{"compound": "amorphous In-Ga oxide (In:Ga = 1:5)", "system": "Ga atom (neighbours O at 1.87, 1.89, 1.96, 1.97 and 2.03 Å; nearest metal Ga at 2.97 Å; 3.92 Å from the defect) at an O vacancy (charge +2; the missing O was bonded to 3 Ga; nearest metals Ga at 2.1 Å, Ga at 2.4 Å, Ga at 3.0 Å, Ga at 3.1 Å and Ga at 3.6 Å)", "method": "LAK on r2SCAN geometries", "remark": "such values missed their lab check; a learned potential made the glass; includes a lasting rearrangement of the glass", "gallium-71 quadrupolar coupling C_Q [MHz]": -13.6, "electric-field-gradient (EFG) asymmetry η": 0.73}